{"compound": "H3PO4 attack on SiH3–OSiH3 (molecular model of hydridosilsesquioxane) in water with cleavage of the Si–O bond", "system": "3 additional explicit water molecules, 1 M etchant, direct pathway without adduct formation", "method": "ωB97M-V/SMD//B3LYP-D4", "remark": "this method missed its lab check; a lower path may exist", "gas-phase electronic part of the Gibbs energy barrier at 25 °C [kJ/mol]": -20.3, "continuum solvation part of the Gibbs energy barrier at 25 °C [kJ/mol]": 29.2, "zero-point part of the Gibbs energy barrier at 25 °C [kJ/mol]": 0.1, "thermal enthalpy part of the Gibbs energy barrier at 25 °C [kJ/mol]": -3.1, "entropic (-TΔS) part of the Gibbs energy barrier at 25 °C [kJ/mol]": 56.4}
{"compound": "a free-standing (001) film of 8 cation layers cut from antipolar orthorhombic (Pbca) Hf0.5Zr0.5O2", "system": "indexed on a 10.0 × 5.2 × 5.1 Å cell, Hf and Zr in alternate planes, bare", "method": "r²SCAN+rVV10", "remark": "not checked against measurements", "mean cation Bader charge in cation layer 1 (counted from the surface, mean of both faces) [e]": 2.58, "mean cation Bader charge in cation layer 2 (counted from the surface, mean of both faces) [e]": 2.66, "mean cation Bader charge in cation layer 3 (counted from the surface, mean of both faces) [e]": 2.67, "mean cation Bader charge in cation layer 4 (counted from the surface, mean of both faces) [e]": 2.67}
{"compound": "reaction Rh(cod)(Cp)* → Rh(cyclo[CCH2CH2CHCHCH2CH2CH])(Cp)* + H* on Rh(211)", "system": "cod: 1,5-cyclooctadiene", "method": "r²SCAN+rVV10//rev-vdW-DF2", "remark": "this method puts whole depositions too far uphill; the slab's lower magnetic state isn't used", "reaction energy (each species adsorbed separately) [eV]": -1.69}
{"compound": "monoclinic hafnium dioxide", "system": "defect pair of nitrogen incorporated on the oxygen sublattice and indium incorporated on the hafnium sublattice, charge +4, at a 3-fold site of O, C1 symmetry, local vibrational mode: the 2nd highest of 3, mainly a stretch of O-N", "method": "r2SCAN", "remark": "its lab check passed, but had no case like this; the structure may be metastable in r2SCAN", "isotope shift of the harmonic wavenumber (¹⁵N in place of ¹⁴N at the defect's N) [cm-1]": -24.9, "isotope shift of the harmonic wavenumber (¹⁸O in place of ¹⁶O at an O 1.29 Å from the defect's N) [cm-1]": -21.8}
{"compound": "the aqueous reaction CH3C(O)OOH + SiF3(Si(SiH3)3) → CH3COOH + SiF3(OSi(SiH3)3)", "system": "undissociated molecules at 1 mol/L in pure water, no explicit solvent", "method": "PBE0-D3(BJ)/SMD//B3LYP-D4", "remark": "checked against only a few measurements", "Gibbs energy of reaction at 25 °C [kJ/mol]": -475.6}
{"compound": "MoH2(cyclo[C(CH2CH2)CHCHCHCH])(EtCp) adsorbed on Mo(110)", "method": "optB88-vdW//rev-vdW-DF2", "remark": "the same calculation in rev-vdW-DF2 missed its lab check", "formation energy (against Mo(s), CH4(g) and H2(g)) [eV]": 9.58}
{"compound": "neutral hydrolysis of the B–O bond of the borosilicate glass model cluster BF2–OSi(OH)3 in water", "system": "+3 explicit H2O, pure H2O, associative", "method": "r²SCAN-D4/SMD//B3LYP-D4", "remark": "this method missed its lab check; no saddle was found, so a constrained structure stands in for it; in ωB97M-V/SMD it lies below a neighboring minimum, so is no barrier from that side", "Gibbs energy of the first transition state relative to the separated reactants (B-O forms, 25 °C) [kJ/mol]": 1.8}
{"compound": "a-Si3N4 with 4.3 NH2/nm² and 4.3 NH/nm²", "system": "full inhibitor layer of (3-aminopropyl)triethoxysilane (bound by APTES → SiC9H22NO3* + H*, opening a bond of the surface), 1.7 molecules per nm² in a 1.16 nm² surface cell", "method": "r²SCAN+rVV10", "remark": "one patch of a glass that a learned potential made; sensitive to the site; the slab has a lower form; this layer may not form", "highest occupied level of the slab (relative to vacuum) [eV]": -4.54, "lowest unoccupied level of the slab (relative to vacuum) [eV]": -0.78}
{"compound": "gas-phase dissociation SeH(SiMe3) → SeH + SiMe3", "method": "CCSD(T)//ωB97X-D3(BJ)", "remark": "not checked against measurements", "bond dissociation energy at 0 K [eV]": 3.52}
{"compound": "amorphous SiO2 with 4.1 OH per nm²", "system": "reaction C6H4N3* + H* → benzotriazole at a full inhibitor layer of benzotriazole (bound by benzotriazole + OH* → C6H4N3* + H2O; 2.1 per nm²), 1.45 nm² cell", "method": "ωB97M-V//r²SCAN+rVV10", "remark": "r2SCAN+rVV10 missed its lab check on layers' densities and losses; one patch of a glass that a learned potential made; the saddle covers only part of the step; the slab has a lower form", "activation barrier [eV]": 1.84}
{"compound": "the reaction AlH(CH3)2I* + ScI2* → Al(CH3)2I* + ScHI2* on Al/Sc-terminated Al3Sc(111)", "method": "r²SCAN+rVV10//rev-vdW-DF2", "remark": "the same calculation in rev-vdW-DF2 missed its lab check; the barrier may be too low, as DFT didn't follow the whole path; a lower minimum lies just before the saddle; the top lies below the separated reactants or products", "activation barrier from the separately adsorbed reactants [eV]": -0.17}
{"compound": "amorphous Mo72N18O10 (a-Mo72N18O10)", "system": "melt-quenched, frozen ions", "method": "r²SCAN + Kubo-Greenwood on PBEsol geometries", "remark": "this method missed its lab check on glasses; a learned potential made the glass", "residual resistivity [μΩ cm]": 156}
{"compound": "Li adatom on freestanding 1H-MoS2 (monolayer, ε = 2% biaxial tension) with one S vacancy on each side, nearest to each other", "method": "HSE06+rVV10 on r²SCAN+rVV10 geometries", "remark": "the same calculation in r2SCAN+rVV10 missed its lab check", "binding energy (at its deepest site, against the free atom, positive if bound) [eV]": 2.97, "energy relative to an adatom on the pristine sheet (at its deepest site) [eV]": -0.68}
{"compound": "Pca2₁ HfO2 with an uncompensated oxygen-vacancy concentration of 4.69% of the O sublattice", "system": "zero stress, Hf32O61 supercell, homogeneous switching via Pbcm with O atoms crossing the cation planes", "method": "r²SCAN+rVV10", "remark": "not checked against measurements", "switching barrier [meV per formula unit]": 131.8, "energy of the reversed state relative to the start, with the dopants left in place [meV per formula unit]": 0.1, "spontaneous polarization (half the charge switched along c) [μC/cm²]": 66.2}
{"compound": "hydrogenated amorphous silicon nitride (a-SiN:H, 20 at.% H, Si44N62H26 supercell)", "system": "one Ne atom, guest in the most stable position of one cell, its centre 2.94 Å from the nearest atom of the empty glass, nearest guest–host pair Ne–H at 2.94 Å", "method": "rev-vdW-DF2 on r²SCAN+rVV10 geometries", "remark": "not checked against measurements; the glass is a bond-switching model", "solution energy (from the free gas, negative if bound) [eV]": -0.12}
{"compound": "amorphous InGaZnO4 of low density (5.53 g/cm³)", "system": "O atom (bonded to 2 In and 1 Ga; 3.23 Å from the defect) at an O vacancy holding one H (charge +1; as H on metal; the missing O was bonded to 1 In, 1 Ga and 1 Zn; nearest metals Ga at 1.7 Å, Zn at 2.0 Å, In at 2.3 Å, Ga at 2.8 Å and Ga at 3.3 Å)", "method": "LAK on r²SCAN geometries", "remark": "such values missed their lab check; a learned potential made the glass; includes a lasting rearrangement of the glass", "quadrupole coupling C_Q of ¹⁷O [MHz]": 4.91}
{"compound": "CH3CH2CH2CH2* dissociation to CH3CH2CHCH2* + H* at the (10-15) surface of ruthenium", "method": "optB88-vdW//rev-vdW-DF2", "remark": "the same calculation in rev-vdW-DF2 missed its lab check", "activation barrier from the adsorbed reactant [eV]": 0.09}
{"compound": "Cu", "space_group": "Fm-3m", "system": "in uniaxial strain normal to (111), lateral lattice held", "method": "PBEsol", "true tensile stress (at 1.2% tensile strain) [GPa]": 3.32, "true tensile stress (at 3% tensile strain) [GPa]": 7.75, "true tensile stress (at 6% tensile strain) [GPa]": 13.8, "true tensile stress (at 9% tensile strain) [GPa]": 18.3, "true tensile stress (at 12% tensile strain) [GPa]": 21.6, "true tensile stress (at 15% tensile strain) [GPa]": 23.8}
{"compound": "Cl-substituted O site in an a-HfO2 layer stack contacted by TaN(001) electrodes", "system": "site coordinated to 3 Hf and 1 Ta, 2.0 Å from the electrode's surface plane at interface 1, 8.0×10¹³ cm⁻²", "method": "r2SCAN", "remark": "one site in one model; not checked against measurements", "formation energy at the electrode's Fermi level (against Cl2 molecules and O2 molecules) [eV]": 4.39}
{"compound": "single Ca atom on freestanding pristine monolayer 1H-WS2", "system": "initial adsorption site, periodic layer of 81 atoms per supercell", "method": "HSE06+rVV10 on r²SCAN+rVV10 geometries", "remark": "the spin state depends on the k-mesh", "highest filled level relative to the vacuum (on the atom's side) [eV]": -3.68, "lowest empty level relative to the vacuum (on the atom's side) [eV]": -3.43}
{"compound": "P in place of one Si atom 0.6 Å below the Ni-terminated δ-Ni2Si(100) surface", "system": "axes b < a < c", "method": "BEEF-vdW on rescaled rev-vdW-DF2 geometries", "remark": "the same calculation in rev-vdW-DF2 missed its lab check on pure metals", "segregation energy (from the like site 3.5 Å deep, negative if this site is favored) [eV]": -0.78}
{"compound": "gaseous Sc(SH)2", "system": "name: bis(sulfanyl)scandium", "method": "binary-encounter-Bethe (BEB) theory on Hartree-Fock orbitals with an ωB97M-V threshold", "remark": "not checked against measurements; Hartree-Fock's electronic state may differ from DFT's", "electron-impact ionization rate coefficient (Maxwellian electrons, kT = 2 eV) [m³/s]": 8.2e-16, "electron-impact ionization rate coefficient (Maxwellian electrons, kT = 3 eV) [m³/s]": 5.1e-15, "electron-impact ionization rate coefficient (Maxwellian electrons, kT = 5 eV) [m³/s]": 2.6e-14, "electron-impact ionization rate coefficient (Maxwellian electrons, kT = 10 eV) [m³/s]": 1.1e-13}
{"compound": "HCl oxidative addition at Ir(Me-amd)(CO) forming IrH(Me-amd)Cl(CO) in the gas phase", "system": "Me-amd: N,N'-dimethylacetamidinate", "method": "ωB97M-V//ωB97X-D3(BJ)", "remark": "this method missed its lab check on transition metals' reaction enthalpies", "reaction enthalpy at 298 K [kJ/mol]": -212.2, "Gibbs energy of reaction at 100 °C and 1 bar [kJ/mol]": -156.4, "Gibbs energy of reaction at 200 °C and 1 bar [kJ/mol]": -141.2, "Gibbs energy of reaction at 300 °C and 1 bar [kJ/mol]": -126.1, "Gibbs energy of reaction at 400 °C and 1 bar [kJ/mol]": -111.1}
{"compound": "H2O on the Si(100)-(2×1):Cl surface, one Cl on every dimer atom", "system": "0.85 intact molecules per nm²", "method": "r²SCAN+rVV10", "deformation energy of the surface [eV]": 0.09, "deformation energy of the adsorbate [eV]": 0.01, "interaction energy of the deformed adsorbate and surface [eV]": -0.49, "nonlocal dispersion term of the adsorption energy [eV]": -0.16, "zero-point energy change on adsorption [eV]": 0.07, "highest harmonic wavenumber of the adsorbate [cm-1]": 3741}